Simulation summary

Within DFT (LDA), TaVS5 (space group Pm) is found to have a formation energy of -0.67 eV per atom.
Within DFT-PBEsol, Y6ScInN8 (space group R-3m) is found to have a formation energy of -1.64 eV per atom.
Experimentally, NbN (phase not stated) has a formation enthalpy of -59 kcal/mol (298 K). delta-NbN was studied in DFT-PBE, where its formation energy equals -0.99 eV per atom.
Fe3Co3Ni2 (space group Pmmm) was studied in vdW-DF-cx (remark: doubtful: it includes the strain energy of another functional's geometry), where its formation energy equals -0.01 eV per atom.
BaPbF2I2 (space group R-3m) was studied in SevenNet-0 (machine-learned potential), where its formation energy equals -1.97 eV per atom.
Measurements on Cu3As (phase not stated) find a formation enthalpy of -2.8 kcal/mol (298 K). Within AM05, Cu3As (space group P63/mmc) (remark: doubtful: it includes the strain energy of another functional's geometry) is found to have a formation energy of 0.13 eV per atom.
Ru2B3 (space group P63/mmc) was studied in MACE-MPA-0 (machine-learned potential), where its formation energy equals -0.30 eV per atom.
Co10NiPd (space group P3m1) was studied in PET-OMat-S (machine-learned potential), where its formation energy equals 0.03 eV per atom.